DFT results

compound  symmetry  case  experiment  functional  remark  result
BaBiSe2F  P4/nmm  +1% uniaxial strain along [110]  -  HSE06  -  lattice parameter a 4.277 Å; unit cell dimension c 14.92 Å; density 6.367 g/cc; mean nearest-neighbour distance 2.706 Å; shortest bond length from F to its first coordination sphere 2.648 Å; maximum first-shell F–neighbour separation r_max 2.648 Å
HgPbSrO2Cl2  Cm  -  -  MACE-MPA-0 (machine-learned potential)  -  Hill shear modulus 13.80 GPa; E_VRH 36.64 GPa; Poisson's ratio (Voigt–Reuss–Hill average) 0.328; polycrystalline longitudinal elastic wave velocity vl 2.962 km s⁻¹; isotropic aggregate VS 1.499 km s⁻¹; θD from the mean sound velocity 175.6 K
Pb4S2SeTe  I-42m  -  -  RPA@r2SCAN  -  ΔHf -0.31 eV atom⁻¹
vanadium indium carbide (V5InC2)  Immm  -  -  HSE06  -  ΔHf -0.40 eV atom⁻¹
zirconium titanium oxide (ZrTiO4)  Pmmm  +2.4% [010] uniaxial strain  -  r2SCAN  -  average volume per atom 11.9 Å³ per atom
CrCo2Ni9  P4/mmm  -  -  PBEsol  -  lattice parameter a 3.467 Å; unit cell dimension c 10.45 Å; density 9.225 g/cc; mean nearest-neighbour distance 2.448 Å
magnesium cadmium mercury telluride (Mg2CdHg2Te5)  C222  -  -  HSE06  -  lattice parameter a 6.541 Å; cell length b 32.45 Å; unit cell dimension c 6.538 Å; density 5.745 g/cc; mean nearest-neighbour distance 2.815 Å
FeMo  P4/nmm  -  -  PBEsol  not the ground state  D(E) averaged from about 0.2 eV below to about 0.2 eV above EF 1.021 states/eV per atom; ⟨vF⟩ 2.875 10⁵ m/s; spin polarisation near the Fermi level 21.30 %; maximum local spin moment 2.005 μ_B
hcp Co  P63/mmc  -1.6% [1-100] uniaxial strain  unstrained Co (hcp, P63/mmc): saturation moment per atom 1.71 μB  PBEsol  -  magnetic moment 1.55 μB/atom
PuAu5  P6/mmm  -  -  PBEsol  -  ΔHf -0.26 eV atom⁻¹
CuO2F  C2221  constrained to the AuO2F lattice  -  r2SCAN+D3(BJ)  doubtful  average Cu-site bond length (4 nearest neighbors) 1.928 Å
cadmium mercury telluride (Cd3HgTe4)  Fmm2  -0.75% [110] uniaxial strain  -  Stillinger-Weber (force field)  -  average volume per atom 33.8 Å³ per atom
hafnium telluride (Hf3Te2)  I4/mmm  biaxially strained by +2.4% in the (001) plane  -  rVV10  -  calculated energy band gap 0.00 eV
Ag4Co intermetallic  Ibam  -  -  PBEsol  -  average volume per atom 15.8 Å³ per atom
La4SeS4  C2/m  -  -  PBEsol  -  ΔHf -2.12 eV atom⁻¹
Fe4Co2PdNi intermetallic  P4mm  -  -  r2SCAN  -  D(E) averaged from about 0.2 eV below to about 0.2 eV above EF 0.614 states/eV per atom; spin polarisation near the Fermi level -60.27 %; maximum local spin moment 3.116 μ_B
cobalt titanium vanadium oxide (CoTiVO4)  Cm  -  -  EV93  -  D(E) averaged from about 0.2 eV below to about 0.2 eV above EF 0.386 states/eV per atom; maximum local spin moment 2.351 μ_B
Cs2InBiBr6  Fm-3m  -  -  PBEsol  -  hole eff. mass (directional harmonic avg.) 0.035 m_0
C12H12Br2Cl2CuN2  P-1  -  -  rVV10  -  ΔHf -0.19 eV atom⁻¹
CdI2-type VTe2  -  +1% [0001] uniaxial strain  -  rev-vdW-DF2  -  D(E) averaged from about 0.2 eV below to about 0.2 eV above EF 0.733 states/eV per atom; ⟨vF⟩ 2.884 10⁵ m/s; spin polarisation near the Fermi level 4.54 %; maximum local spin moment 0.778 μ_B; MAE per unit volume (positive for easy-axis anisotropy) -1.305 MJ/m³; orbital moment of the most magnetic element -0.010 μ_B
calcium manganese bismuth oxide (Ca2MnBiO6)  C2/m  -0.8% [010] uniaxial strain  -  r2SCAN  -  maximum first-shell O–neighbour separation r_max 1.946 Å; mean lateral strain ε_lat 0.200 %
Mg8SeTe7  Fmm2  -1.5% biaxial strain in the (100) plane  -  HSE06  -  maximum first-shell Se–neighbour separation r_max 2.605 Å; out-of-plane strain ε⊥ for the (100) orientation 1.405 %
Cu2GaAlO4  P-3m1  +1.6% biaxial strain in the (0001) plane  -  r2SCAN  -  average volume per atom 10.7 Å³ per atom
chalcopyrite GaAgTe2  -  biaxially strained by +1.5% in the (001) plane  -  r2SCAN  -  hole eff. mass (directional harmonic avg.) 0.166 m_0; ΔE vs. the undeformed cell 1.903 meV atom⁻¹; avg. in-plane stress (+ = tension) 0.677 GPa
strontium iron copper oxide (Sr2FeCuO4)  C2/m  -  -  PBEsol  -  calculated minimum direct energy gap 0.383 eV
AuZn5 intermetallic  P-62m  -  -  PET-MAD-S 1.6 (machine-learned potential)  -  bulk elastic modulus 91 GPa
indium aluminum sulfide (InAlS3)  P63/mmc  -  -  PBEsol  -  lowest optical phonon frequency at Γ (imaginary shown as negative) -28.24 cm⁻¹
TaCoNiGa intermetallic  P-42m  -  -  HSE12s  -  magnetic moment 0.47 μB/atom
Sr5Pt2Sn intermetallic  I4/mcm  -  -  HSE06  -  D(E) averaged from about 0.4 eV below to about 0.4 eV above EF 0.477 states/eV per atom
MoW2Al6  C222  -  -  HSE06  -  calculated energy band gap 0.00 eV
ruthenium gallium boride (Ru3Ga2B2)  Cmmm  constrained to the Ru3Al2B2 lattice  -  PBEsol  -  bulk elastic modulus 265 GPa
chalcopyrite GaAgS2  I-42d  biaxially strained by +1.6% in the (110) plane  -  PBEsol  -  hole eff. mass (directional harmonic avg.) 0.361 m_0; avg. in-plane stress (+ = tension) 1.798 GPa